{"compound": "Nb3Rh4Pd", "space_group": "Pmma", "method": "r2SCAN", "unscreened Drude plasma frequency ħω_p [eV]": 3.15, "lowest unscreened intraband plasma energy over electric-field directions [eV]": 2.62, "lowest plasmon energy ħω_pl [eV]": 10.08, "−ε_1/ε_2 at 633 nm": 0.00, "solar energy absorption of an opaque layer [%]": 35, "visible light transmittance of a 10 nm film [%]": 13}
{"compound": "orthorhombic SrCu2GeSe4", "space_group": "Ama2", "method": "r2SCAN", "average Bader charge of Sr [e]": 1.55, "average Bader charge of Cu [e]": 0.37, "average Bader charge of Ge [e]": 0.99, "average Bader charge of Se [e]": -0.82}
{"compound": "tetragonal Pd12In3Al", "space_group": "P4/mmm", "method": "r2SCAN", "DOS at E_F [per eV per atom]": 0.71}
{"compound": "orthorhombic Ca3Rh3Zn", "space_group": "Cmcm", "method": "r2SCAN", "450 nm reflectance [%]": 52, "550 nm reflectance [%]": 53, "633 nm reflectance [%]": 54, "650 nm reflectance [%]": 55}
{"compound": "monoclinic La4Rh2Au5", "space_group": "P2/m", "method": "r2SCAN", "worst-axis resistivity scaling figure of merit ρ_0 × λ [×10⁻¹⁶ Ω m²]": 37.6}
{"compound": "wurtzite BeTe", "space_group": "P63mc", "method": "r2SCAN", "average Bader charge of Be [e]": 1.55, "average Bader charge of Te [e]": -1.55}
{"compound": "tetragonal Pr2Hf2O5S2", "space_group": "I4/mmm", "method": "r2SCAN", "Pr 5d PDOS per atom integrated over occupied states": 1.5, "occupied Pr 5d band center relative to the valence band maximum [eV]": -3.11, "Hf 5d PDOS per atom integrated over occupied states": 1.7, "occupied Hf 5d band center relative to the valence band maximum [eV]": -4.22, "O 2p PDOS per atom integrated over occupied states": 4.9, "occupied O 2p band center relative to the valence band maximum [eV]": -3.41}
{"compound": "monoclinic Li2CuNiO4", "space_group": "C2/c", "method": "HSE06", "theoretical E_gap [eV]": 1.96}
{"compound": "TaVW4", "space_group": "P4/mmm", "method": "r2SCAN", "shear modulus [GPa]": 119, "Young's modulus (Y) [GPa]": 313, "transverse contraction ratio": 0.31, "mass density [g/cm3]": 17, "inverse volume compressibility [GPa]": 279, "universal anisotropy": 0.14}
{"compound": "orthorhombic Rb4OF2", "space_group": "Pbam", "method": "r²SCAN+rVV10", "hole eff. mass (c direction) [m₀]": 3.0}
{"compound": "tetragonal Sr2PdAu3Ga4", "space_group": "P-4m2", "method": "r2SCAN", "spectral extent of optical hyperbolicity [eV]": 0.00, "average interband dielectric loss factor ε″ over the 800–2500 nm band": 44}
{"compound": "monoclinic AgIn(SO4)2", "space_group": "C2/m", "method": "r2SCAN", "average Bader charge of Ag [e]": 0.81, "average Bader charge of In [e]": 2.16, "average Bader charge of S [e]": 4.09, "average Bader charge of O [e]": -1.39}
{"compound": "monoclinic Hf2TaNbC4", "space_group": "P2/m", "method": "r2SCAN", "shortest Ta–C bond length [Å]": 2.24, "shortest Nb–C bond length [Å]": 2.25, "shortest Hf–C bond length [Å]": 2.29}
{"compound": "orthorhombic MgCo4B4", "space_group": "Cmme", "method": "r2SCAN", "d_NN(B–B) [Å]": 1.74, "shortest Co–B bond length [Å]": 1.96, "shortest Mg–B bond length [Å]": 2.52}
{"compound": "Ti2PdC", "space_group": "R3m", "method": "r2SCAN", "worst-axis resistivity scaling figure of merit ρ_0 × λ [×10⁻¹⁶ Ω m²]": 17.0, "spin polarization of the current [%]": 1}
{"compound": "CsCrSn2Br8", "space_group": "P-1", "method": "r²SCAN+U+rVV10", "magnetic transition temperature (MFA) [K]": 4.6, "Weiss temperature [K]": -4.6, "magnon bandwidth W [meV]": 0.79, "maximum magnon propagation speed [km s⁻¹]": 0.85}
{"compound": "monoclinic tripotassium hexafluorocobaltate", "space_group": "C2/m", "method": "r²SCAN+U shifted to the HSE06 gap", "E_onset (direct absorption, α = 1/μm) [eV]": 5.23, "theoretical absorption onset energy minus bandgap [eV]": 1.05, "E_onset (direct absorption, α = 10/μm) [eV]": 5.45, "α_direct at λ = 589 nm [per μm]": 0.00, "ideal solar cell efficiency for a 0.5 μm thick absorber with direct absorption only [%]": 0.0}
{"compound": "Ni2GaSi3", "space_group": "C2221", "method": "r2SCAN", "stiffness matrix element C11 [GPa]": 300, "stiffness matrix element C12 [GPa]": 91.8, "stiffness matrix element C13 [GPa]": 102, "stiffness matrix element C22 [GPa]": 305, "stiffness matrix element C23 [GPa]": 92.2, "stiffness matrix element C33 [GPa]": 302}
{"compound": "Y5Ir4Sn", "space_group": "P4/mmm", "method": "r2SCAN", "mean atomic volume [Å^3/atom]": 21.3}
{"compound": "tetragonal Ag2CuSbS4", "space_group": "I-42m", "method": "r2SCAN", "real part of the dielectric constant at a wavelength of 633 nm": 5.3, "dielectric loss factor ε″ at 633 nm wavelength": 2.6}
{"compound": "tetragonal SbOF3", "space_group": "P42/mnm", "method": "r²SCAN+SOC", "valence-band spin splitting [meV]": 0.00, "linear-in-k valence-band spin-splitting parameter [eV Å]": 0.00, "spin splitting of the conduction band [meV]": 0.00, "SOC-induced spin-splitting parameter α (conduction band) [eV Å]": 0.00}
{"compound": "tetragonal La2Cu3AgGe4", "space_group": "P-4m2", "method": "r2SCAN", "interband ε_2 at 3 eV": 13, "interband ε_2 at 5 eV": 7.2}
{"compound": "BaAl2(P2O7)2", "space_group": "P-1", "method": "r2SCAN", "stiffness matrix element C11 [GPa]": 171, "stiffness matrix element C12 [GPa]": 49.0, "stiffness matrix element C13 [GPa]": 21.0, "stiffness matrix element C22 [GPa]": 184, "stiffness matrix element C23 [GPa]": 20.9, "stiffness matrix element C33 [GPa]": 122}
{"compound": "Ca2PtCu4Ge3", "space_group": "P-4m2", "method": "r2SCAN", "mean Bader basin volume V_Bader of Ca [Å³]": 13.4, "mean Bader basin volume V_Bader of Pt [Å³]": 23.1, "mean Bader basin volume V_Bader of Cu [Å³]": 15.2, "mean Bader basin volume V_Bader of Ge [Å³]": 20.3}